Formula; Symmetry; System; Method; Remark; Result
beta-Ga2O3; C2/m; hydrogen at an interstitial site paired with an oxygen self-interstitial (H_{i}–O_{i}), charge -1, C1 but nearly Cs symmetry, local vibrational mode: the 3rd highest of 5, a bend or wag of H across its bond to O; r2SCAN meta-GGA; -; "ν_harm 1048 cm⁻¹; harmonic wavenumber after ¹⁶O → ¹⁸O isotopic substitution of the defect's oxygen 1046 cm⁻¹"
otherwise H-covered Si(001)-2×1; -; band of the Ge-Si stretch of SiH3 bonded to Ge (one mode per cell) at the reacting site after the step SiH4(g) → SiH3* + H* (at the two atoms of one dimer (bare Ge and bare Ge)), 2.4 nm² cell; DFT (PBEsol); the product may have lower forms; ν̃_harm 342 cm⁻¹
alpha-quartz SiO2; P3221; interstitial O next to interstitial O, charge 0, C1 symmetry, local vibrational mode: the only one, mainly a stretch of O-O; PBEsol at r2SCAN's lattice; its lab check passed, but had no case like this; ν_harm 1551 cm⁻¹
monoclinic HfO2; P21/c; sulfur on the oxygen site paired with hydrogen at an interstitial site (S_{O}–H_{i}), charge +3, at a 3-fold site of O, C1 symmetry, local vibrational mode: the 2nd highest of 2, a bend or wag of H across its bond to O; PBEsol at r2SCAN's lattice; -; ν_harm 897 cm⁻¹
β-Si3N4(0001) (NH2: 6.0 nm⁻², NH: 6.0 nm⁻²); -; "band of the bend of NH bonded to two Si (mixed with the antisymmetric Si-N stretch of NH bonded to two Si; the 2nd highest in wavenumber of 3 such; one mode per cell) at the reacting site after the step Mo(CO)6 → Mo(CO)5* + CO, simulation cell of 1.5 nm²"; DFT (PBEsol); "such values missed their lab check in r2SCAN+rVV10; the product may have lower forms"; ν̃_harm 1127 cm⁻¹
gaseous Co(OH); -; name: hydroxocobalt; ωB97X-D3(BJ); -; "harmonic wave number ν̃ of vibration 1 of 3 in order of increasing energy 647 cm⁻¹; harmonic wave number ν̃ of vibration 2 of 3 in order of increasing energy 700 cm⁻¹; harmonic wave number ν̃ of vibration 3 of 3 in order of increasing energy 3866 cm⁻¹"
monoclinic indium gallium zinc oxide (InGaZnO4); P2/m; nitrogen on the oxygen site paired with silicon on the gallium site (N_{O}–Si_{Ga}), Ga and Zn ordered in rows, charge +1, C1 symmetry, local vibrational mode: the 2nd highest of 4, shared by the defect's N and Si; PBEsol at r2SCAN's lattice; its lab check passed, but had no case like this; ν_harm 801 cm⁻¹
2H-MoS2; -; oxygen on the sulfur site paired with a sulfur vacancy (O_{S}–V_{S}), 2H polytype, at the measured lattice, charge 0, C3v symmetry, local vibrational mode: the 2nd highest of 2, 2-fold degenerate; HSE06 hybrid DFT; may lie within the host's longitudinal optical band; ν_harm 513 cm⁻¹
diamond(111), with one H on each top C atom; -; "band of the umbrella of CH3 bonded to Si (mixed with the bend of CH bonded to three C; 2 modes per cell) at the reacting site after the step C-H* + SiMe3(NMe2) → C-SiMe3* + HNMe2, 0.9 nm² cell"; DFT (PBEsol); the product may have lower forms; mean harmonic wavenumber weighted by IR intensity 1212 cm⁻¹
gaseous WO2Cl⁻; -; singlet, anion of: chlorodioxotungsten; ωB97X-D3(BJ); -; "harmonic wave number ν̃ of vibration 1 of 6 in order of increasing energy 113 cm⁻¹; harmonic wave number ν̃ of vibration 2 of 6 in order of increasing energy 144 cm⁻¹; harmonic wave number ν̃ of vibration 3 of 6 in order of increasing energy 283 cm⁻¹; harmonic wave number ν̃ of vibration 4 of 6 in order of increasing energy 383 cm⁻¹; harmonic wave number ν̃ of vibration 5 of 6 in order of increasing energy 951 cm⁻¹; harmonic wave number ν̃ of vibration 6 of 6 in order of increasing energy 1019 cm⁻¹"
H/Ge(001)-(2×1); -; "band of the wag of GeH2 bonded to two Ge (mixed with the twist of GeH2 bonded to two Ge; 2 modes per cell) at the reacting site before the step H* + H* → H2(g) (with both atoms from the first of two neighbouring top atoms that aren't dimerised (GeH-H and GeH-H); each site atom also has an outer H), simulation cell of 2.6 nm²"; DFT (PBEsol); -; mean harmonic wavenumber weighted by IR intensity 560 cm⁻¹
monoclinic hafnium zirconium oxide (HfZrO4); Pc; carbon on the oxygen site paired with hydrogen at an interstitial site (C_{O}–H_{i}), polar orthorhombic phase, Hf and Zr in alternate (001) planes, charge +3, at a 3-fold site of O, C1 symmetry, local vibrational mode: the 3rd highest of 5, a bend or wag of H across its bond to C; r2SCAN meta-GGA; the structure may be metastable in r2SCAN; "ν_harm 1202 cm⁻¹; wavenumber ν̃ in the harmonic approximation for ²H on the defect's H site 972 cm⁻¹; ω_harm (¹²C → ¹³C at the defect's C) 1193 cm⁻¹"
gaseous GeBr3; -; name: tribromogermyl radical; ωB97X-D3(BJ); -; "harmonic wave number ν̃ of vibration 1 of 6 in order of increasing energy 84 cm⁻¹; harmonic wave number ν̃ of vibration 2 of 6 in order of increasing energy 85 cm⁻¹; harmonic wave number ν̃ of vibration 3 of 6 in order of increasing energy 120 cm⁻¹; harmonic wave number ν̃ of vibration 4 of 6 in order of increasing energy 271 cm⁻¹; harmonic wave number ν̃ of vibration 5 of 6 in order of increasing energy 332 cm⁻¹; harmonic wave number ν̃ of vibration 6 of 6 in order of increasing energy 333 cm⁻¹"
tetragonal HfSiO4; I41/amd; nitrogen on the oxygen site paired with hydrogen at an interstitial site (N_{O}–H_{i}), charge +2, C1 symmetry, local vibrational mode: the highest of 4, mainly a stretch of N-H; r2SCAN meta-GGA; -; "ν_harm 3284 cm⁻¹; wavenumber ν̃ in the harmonic approximation for ²H on the defect's H site 2395 cm⁻¹; harmonic vibrational frequency with the defect's ¹⁴N replaced by ¹⁵N 3277 cm⁻¹"
alpha-GaN; -; boron on the gallium site (B_{Ga}), charge 0, C3v symmetry, local vibrational mode: the 4th highest of 4, in a phonon gap; r2SCAN meta-GGA; its lab check passed, but had no case like this; "ν_harm 454 cm⁻¹; harmonic vibrational frequency with the defect's ¹¹B replaced by ¹⁰B 458 cm⁻¹"
2H-WS2; P63/mmc; Cl on S's site next to N on S's site, 2H polytype, at the measured lattice, charge 0, C3v symmetry, local vibrational mode: the highest of 3, 2-fold degenerate; RPBE; -; ν_harm 614 cm⁻¹